formula	space group	method	calculated least direct gap [eV]
LaCeZn2As2O2	P4mm	HSE06	1.32
monoclinic FrO6PuSb	C2/m, No. 12	HSE06	1.98